crystal  space group  case  method  remark  density of states within about 0.4 eV of the Fermi level [states/eV per atom]
monoclinic V5Cu  C2/m, no. 12  substitutional zinc on the copper site (Zn_{Cu}), 1 in 4  r2SCAN+SOC  -  1.110
orthorhombic Mo3ReS4Se4  Imm2, no. 44  substitutional tungsten on the molybdenum site (WMo) (next to 4 S and 2 Se), 1 in 6  HSE12  doubtful: the average over energy may be far from the value at the Fermi level itself, and can even change the other way  0.162
monoclinic Ag5Al7  Pm, no. 6  -  r2SCAN  -  0.277
Ta3Nb3Pt2  R32  -  HSE06  -  0.774